Calculated properties

crystal & symmetry & system & method & remark & result \\
\hline
C2 Hf1 W1 & #166 & - & r2SCAN & - & N(E) within ~0.2 eV of E$_F$ 0.265 states/eV per atom; mean Fermi speed 6.345 10⁵ m/s \\
ordered Ta$_{0.8}$Nb$_{0.2}$C & #166 & +2% biaxial strain in the (0001) plane & LDA & - & N(E) within ~0.2 eV of E$_F$ 0.358 states/eV per atom; elastic strain energy 16.71 meV/atom; average in-plane normal stress (+ tensile, − compressive) 12.28 GPa \\
Hf1 N5 Nb1 Ti3 & #160 & - & revPBE & - & N(E) within ~0.2 eV of E$_F$ 0.410 states/eV per atom \\
HgAlO2 & R-3m & at 2 GPa & PBE & - & N(E) within ~0.2 eV of E$_F$ 0.361 states/eV per atom; mean Fermi speed 3.669 10⁵ m/s \\
Cu1 Ru1 & #123 & - & revPBE & - & N(E) within ~0.2 eV of E$_F$ 1.461 states/eV per atom; mean Fermi speed 3.545 10⁵ m/s \\
S5 Ta1 V1 & #6 & at 9 GPa & PBEsol & - & N(E) within ~0.2 eV of E$_F$ 0.487 states/eV per atom \\
Fe1 Mn1 Ni6 & #123 & +0.8% biaxial strain in the (001) plane & PBE & - & N(E) within ~0.2 eV of E$_F$ 0.717 states/eV per atom; spin polarization near the Fermi level -44.05 %; largest local spin magnetic moment μ$_{spin}$ 3.358 μ_B; elastic strain energy 1.102 meV/atom; average in-plane normal stress (+ tensile, − compressive) 1.913 GPa \\
Ge4 Sc1 V1 & #22 & -0.5% biaxial strain in the (010) plane & LDA & - & N(E) within ~0.2 eV of E$_F$ 0.447 states/eV per atom \\
S2 Te2 W1 Zr1 & #187 & - & LDA & - & N(E) within ~0.2 eV of E$_F$ 0.400 states/eV per atom \\
Ba2 Mn1 Sb4 Ti1 & #119 & +1.5% shear strain between [110] and [001] & PBE & doubtful & N(E) within ~0.2 eV of E$_F$ 0.523 states/eV per atom; spin polarization near the Fermi level -79.71 %; largest local spin magnetic moment μ$_{spin}$ 3.618 μ_B; elastic strain energy 0.533 meV/atom; shearing stress 0.372 GPa \\
Cu1 O2 Zn1 & #115 & - & LDA & - & N(E) within ~0.2 eV of E$_F$ 0.589 states/eV per atom \\
Pb2OS & R-3m & - & PBEsol & - & N(E) within ~0.2 eV of E$_F$ 0.020 states/eV per atom \\
Au1 In1 & #221 & - & WC & - & N(E) within ~0.2 eV of E$_F$ 0.435 states/eV per atom; mean Fermi speed 10.64 10⁵ m/s \\
Pt1 Rh1 & #166 & +1.2% shear strain between [1-100] and [11-20] & PBE & - & N(E) within ~0.2 eV of E$_F$ 1.796 states/eV per atom; mean Fermi speed 4.093 10⁵ m/s; elastic strain energy 0.609 meV/atom; shearing stress 1.135 GPa \\
ordered Ba$_{0.5}$Ca$_{0.5}$NbO$_3$ & #123 & - & WC & - & N(E) within ~0.2 eV of E$_F$ 0.236 states/eV per atom \\
MoCrNi2 & P4/mmm & - & WC & doubtful & N(E) within ~0.2 eV of E$_F$ 1.283 states/eV per atom; mean Fermi speed 2.738 10⁵ m/s \\
Co1 Si1 & #194 & started as NiAs type & r2SCAN & - & N(E) within ~0.2 eV of E$_F$ 0.482 states/eV per atom; mean Fermi speed 5.539 10⁵ m/s; structural energy difference relative to the P213 form 275.1 meV/atom \\
Nb1 S4 Sc1 & #187 & - & r²SCAN+SOC & - & N(E) within ~0.2 eV of E$_F$ 0.600 states/eV per atom \\
Janus PtSSe & P3m1 & +2.4% biaxial strain in the (0001) plane & PBE & doubtful & N(E) within ~0.2 eV of E$_F$ 0.159 states/eV per atom \\
C1 N1 Ta1 Zr1 & #160 & on the lattice of TaNbCN & LDA (VWN) & - & N(E) within ~0.2 eV of E$_F$ 0.281 states/eV per atom; mean Fermi speed 8.043 10⁵ m/s \\
ordered PdGe$_{0.25}$Si$_{0.75}$ & #6 & +1.2% biaxial strain in the (001) plane & LAK & - & N(E) within ~0.2 eV of E$_F$ 0.220 states/eV per atom \\
Ge1 Ni6 Si2 & #174 & at 15 GPa & LDA & - & N(E) within ~0.2 eV of E$_F$ 0.375 states/eV per atom \\
As1 Ba1 Ni1 O6 Sr1 & #216 & +1% uniaxial strain along [001] & PBEsol & doubtful & N(E) within ~0.2 eV of E$_F$ 0.389 states/eV per atom \\
C1 Si5 & #156 & - & LDA & - & N(E) within ~0.2 eV of E$_F$ 0.138 states/eV per atom \\
double perovskite Ba$_2$ZnOsO$_6$ & - & at 3 GPa & PBE & - & N(E) within ~0.2 eV of E$_F$ 0.456 states/eV per atom; spin polarization near the Fermi level 88.92 %; largest local spin magnetic moment μ$_{spin}$ 1.260 μ_B \\
Mo1 Ru3 & #221 & - & PBE & - & N(E) within ~0.2 eV of E$_F$ 0.899 states/eV per atom; mean Fermi speed 5.075 10⁵ m/s; Voigt–Reuss–Hill shear modulus 160.5 GPa; modulus of elasticity (Hill average) 409.2 GPa; C$_{11}$ 437.4 GPa; C$_{12}$ 235.4 GPa \\
Ga4As3Bi & Pmm2 & +0.75% biaxial strain in the (001) plane & PBE+D3(BJ) & - & N(E) within ~0.2 eV of E$_F$ 0.014 states/eV per atom \\
Cu3Au-type La$_3$In & #221 & - & LDA & - & N(E) within ~0.2 eV of E$_F$ 1.320 states/eV per atom \\
FeNi2O3 & P-3m1 & +0.8% biaxial strain in the (10-10) plane & PBEsol & not the ground state & N(E) within ~0.2 eV of E$_F$ 0.987 states/eV per atom; spin polarization near the Fermi level -36.16 %; largest local spin magnetic moment μ$_{spin}$ 3.501 μ_B; elastic strain energy 0.575 meV/atom; average in-plane normal stress (+ tensile, − compressive) 1.264 GPa \\
Mo1 N2 Ti1 & #187 & +2.4% uniaxial strain along [1-100] & PBEsol & - & N(E) within ~0.2 eV of E$_F$ 0.619 states/eV per atom; mean Fermi speed 2.678 10⁵ m/s \\
As1 Ga2 N1 & #160 & - & PBEsol & - & N(E) within ~0.2 eV of E$_F$ 0.130 states/eV per atom; structural energy difference relative to the Pmn21 form 145.3 meV/atom \\
Br2 S1 Si1 & #12 & - & r2SCAN & - & N(E) within ~0.2 eV of E$_F$ 0.287 states/eV per atom \\